- ZnSrAs2O7 (space group P21/c): r²SCAN average second-order on-site IFC of Sr atoms 97 N/m, average second-order on-site IFC of Zn atoms 154 N/m, average second-order on-site IFC of As atoms 787 N/m, average second-order on-site IFC of O atoms 270 N/m
- Zr2RuPtBi2 (space group I-42d): r²SCAN average second-order on-site IFC of Zr atoms 162 N/m, average second-order on-site IFC of Ru atoms 190 N/m, average second-order on-site IFC of Pt atoms 162 N/m, average second-order on-site IFC of Bi atoms 172 N/m
- AuRbF6 (space group R-3): r²SCAN average second-order on-site IFC of Rb atoms 30 N/m, average second-order on-site IFC of Au atoms 1010 N/m, average second-order on-site IFC of F atoms 159 N/m
- VMg2O3 (space group P-3m1): r²SCAN+U average second-order on-site IFC of Mg atoms 188 N/m, average second-order on-site IFC of V atoms 243 N/m, average second-order on-site IFC of O atoms 197 N/m
- PbSr2F6 (space group Immm): r²SCAN average second-order on-site IFC of Sr atoms 127 N/m, average second-order on-site IFC of Pb atoms 105 N/m, average second-order on-site IFC of F atoms 65 N/m
- zirconium nickel tin half-Heusler: r²SCAN average second-order on-site IFC of Zr atoms 179 N/m, average second-order on-site IFC of Ni atoms 145 N/m, average second-order on-site IFC of Sn atoms 171 N/m
- sodium niobium oxide (space group R3c): r²SCAN average second-order on-site IFC of Na atoms 49 N/m, average second-order on-site IFC of Nb atoms 503 N/m, average second-order on-site IFC of O atoms 208 N/m
- cubic Laves phase Mo2Hf: r²SCAN average second-order on-site IFC of Hf atoms 158 N/m, average second-order on-site IFC of Mo atoms 224 N/m